Computed values

Formula & Symmetry & System & Theory & d$_{NN}$(Ag) at the dislocation core, q = +1 [Å] & Löwdin charge on Ag at the dislocation core in charge state +1 [e] & Separation between the most favourable binding site and the centre of the dislocation core in charge state +1 [Å] & Excess Voronoi volume, in the undecorated dislocation core, of the lowest-energy site for defect charge +1 [%] \\
\hline
Ge & Fd-3m & 90° Shockley partial dislocation with an Ag interstitial, Burgers vector 1/6⟨112⟩, line along ⟨110⟩, glide plane (111), core structure: glide set, with the double-period reconstruction, one defect per 16.1 Å of line & r2SCAN meta-GGA & 2.59 & 0.74 & 1.6 & 2.1 \\